First-principles data

Formula & Symmetry & Case & Functional & Remark & Result & measured \\
\hline
lanthanum bismuth oxide (La3Bi5O12) & #199 & - & r2SCAN+U & - & shear modulus 31 GPa; Young's modulus 83 GPa & - \\
barium strontium arsenide (BaSrAs) & #160 & - & vdW-DF-cx & - & largest atomic moment 0.06 μB; magnetisation 0.08 T; size of the spin polarisation at Fermi level 55 % & - \\
yttrium tungsten oxide (YWO4) & #65 & - & r2SCAN+U & - & magnetic moment 0.00 μB/atom & - \\
thulium rhodium germanide (Tm4Rh7Ge6) & #229 & (211)-oriented surface & r2SCAN meta-GGA & - & surface energy 1.74 J/m2 & - \\
A-site-ordered perovskite strontium copper titanate & - & - & HSE06 hybrid DFT & - & largest atomic moment 0.74 μB; magnetisation 0.00 T; lead of parallel spins over the best other order -2 meV per magnetic atom & - \\
CsRu4Ga2Sb2 & P4/mmm & - & DFT (PBEsol) & - & bulk modulus 55 GPa & - \\
hexagonal La2O3 & P-3m1 & - & HSE06 hybrid DFT & - & calculated least direct gap 5.42 eV; calculated band gap with spin-orbit coupling 5.27 eV & band gap = 5.7 eV; La2O3 (C-form, Ia-3): optical gap = 5.6 eV (film, onset of strong absorption, UV absorption edge) \\
Ba23F24N8Sn & #8 & - & r2SCANh & - & formation energy -2.87 eV/atom & - \\
LuAsO4 & I41/amd & - & HSE06 with spin-orbit coupling where it matters, at 300 K & - & density-of-states mass of the electrons in HSE06 0.42 mₑ & - \\
yttrium silver antimonide (Y4Ag2Sb) & #122 & (001)-oriented surface & r2SCAN+rVV10 & - & surface energy 1.17 J/m2 & - \\
CaCu5-type Ni5Th & - & - & r2SCAN meta-GGA & - & magnetic moment 0.23 μB/atom & - \\
ordered LiSrSb0.75As0.25 & #194 & - & the study of doping limits (r2SCAN, against HSE06's band edges) & - & n-type doping limit below the conduction-band bottom -0.17 eV & - \\
Ca23O48PoTiW7 & #2 & - & r2SCANh & - & volume 12.8 Å³/atom & - \\
CoIr2Al3 & P4/mmm & - & r2SCAN meta-GGA & the magnetic order is undecided & largest atomic moment 0.74 μB; magnetisation 0.00 T; size of the spin polarisation at Fermi level 0.00 %; lead of parallel spins over the best other order -2 meV per magnetic atom & - \\
BF10Ge6LiN6 & #147 & - & DD-RSH-CAM with spin-orbit coupling & - & calculated excess of the least direct gap over the band gap by DD-RSH-CAM 0.00 eV & - \\
Lu2WO6 & P2/c & - & HSE06 hybrid DFT & - & calculated band gap 4.74 eV & - \\
La-Pd-Al compound La2Pd2Al & #71 & (001)-oriented surface & RPBE & on (001), nearest to Al & barrier to splitting gaseous N2 in RPBE 0.98 eV; barrier to splitting adsorbed N2 in RPBE 1.35 eV; transition-state energy for splitting N2 in RPBE 0.98 eV; energy of N2's fragments side by side in RPBE -1.66 eV & - \\
scandium zirconium nitride (Sc2Zr2N3) & #12 & (101)-oriented surface & r2SCAN meta-GGA & - & work function 2.95 eV & - \\
barium vanadium carbide (BaV4C4) & #65 & - & r2SCAN meta-GGA & - & magnetic moment 0.00 μB/atom & - \\
Cr-Fe-Co-Pt compound CrFe2Co4Pt9 & #123 & (112)-oriented surface & r2SCAN meta-GGA & - & surface energy 2.10 J/m2 & - \\
Pt-Ag-Au compound Pt2AgAu3 & #38 & - & r2SCAN meta-GGA & - & volume 16.7 Å³/atom & - \\
CCa2Ge3Th3 & #193 & (10-10)-oriented surface & r2SCAN meta-GGA & - & work function 4.15 eV & - \\
WGe2 & I4/mmm & (001) surface & r2SCAN meta-GGA & - & work function 4.58 eV & - \\
Al2FHMgN2O & #164 & - & HSE06 hybrid DFT & - & calculated band gap 0.47 eV & - \\